DFT results

When Ag3CaF6 (space group #12) is calculated with r2SCAN, the theoretical VBM–CBM gap is 0.3 eV.
When Be4O5Zn (space group #36) is calculated with HSEsol, the theoretical VBM–CBM gap is 6.7 eV.
We ran r2SCAN+rVV10 on Bi2In4SnTe (space group #8) and found that its theoretical VBM–CBM gap is 0.0 eV.
When AgCs2I3 (space group #62) is calculated with HSE06, the theoretical VBM–CBM gap is 3.8 eV.
When Mg4N24OP12Zn4 (space group #160) is calculated with HSE06, the theoretical VBM–CBM gap is 3.8 eV.
We ran r2SCAN on Hf6N9Ra2 (space group #2) and found that its theoretical VBM–CBM gap is 0.0 eV.
We ran HSE06 on BaO4SiSr (space group #143) and found that its theoretical VBM–CBM gap is 6.0 eV.
We ran HSE06 on sodium zirconate (Na2ZrO3) (space group #70) and found that its theoretical VBM–CBM gap is 6.1 eV.
We ran r2SCAN+rVV10 on Cr22O72ReV (space group #6) and found that its theoretical VBM–CBM gap is 0.5 eV.
We ran HSE06 on AgCu2Ga3O6 (space group #12) and found that its theoretical VBM–CBM gap is 2.2 eV.
When Bi2O4Sr (space group #62) is calculated with HSE06, the theoretical VBM–CBM gap is 2.5 eV.
When pyrite platinum diphosphide is calculated with TASK, the theoretical VBM–CBM gap is 1.5 eV.
We ran r2SCAN on Al9Ir3La2 (space group #63) and found that its theoretical VBM–CBM gap is 0.0 eV.
When Hg3CdIn2O4(BO3)2 (space group Pbam) is calculated with HSE06, the theoretical VBM–CBM gap is 1.9 eV.
We ran r2SCAN on ScTi2Ru3 (space group Cmmm) and found that its theoretical VBM–CBM gap is 0.0 eV.
When Cd3Ge2HgS8 (space group #81) is calculated with HSE06+D3, the theoretical VBM–CBM gap is 2.9 eV.